DFT results

SnICl (Pnma), (101) surface plane by HSE06, with the vacuum from r2SCAN+rVV10 → ionisation energy by HSE06 6.37 eV, electron affinity by HSE06 at the most stable face 3.34 eV
In10Nb3Hf (Amm2), slab: large by DFT-r2SCAN (remark: +1.05 eV on another face) → adsorption energy of H less that of N by r2SCAN 0.72 eV
B2SeS (R3m), H interstitial defect by r2SCAN+rVV10, against HSE06's band edges → defect's donor level, below the conduction-band bottom 1.56 eV, defect's acceptor level, above the valence-band top 1.23 eV, defect's deepest level, from the nearer band edge 1.23 eV, formation energy of interstitial H⁺ at the valence-band top 1.39 eV
Be3Cu (P6_3/mmc) by DFT-r2SCAN → formation energy -0.07 eV/atom
PtTa2C (P6_3/mmc), (10-11) surface plane by DFT-r2SCAN → surface energy 2.30 J/m2
4H-ZnS (P6_3mc) by DFT-r2SCAN → density 4.13 g/cm³, energy above competing phases -598 meV/atom, cohesive energy 3.19 eV/atom [lab value: ZnS (sphalerite, F-43m): cohesive energy = 3.17 eV per atom; ZnS (wurtzite, P63mc): density = 4.11 g/cm³ (300 K)]
AlBeCuO4 (Pnma) by r2SCAN+U → magnetic moment 0.00 μB/atom
Sc2Ge2O7 (P4_12_12), (101) surface plane by DFT-r2SCAN → surface energy 1.21 J/m2
InSc4N5 (I4/m), (001) surface plane by DFT-r2SCAN → surface energy 1.26 J/m2
In19As14Te7 (P31m) by r2SCAN+rVV10 → energy above competing phases 39 meV/atom
Cd7BeSi8As12P4 (P1) by B3LYP → theoretical band gap 1.84 eV
BeCN2 (Pna21) by DFT-HSE06 → theoretical band gap 6.92 eV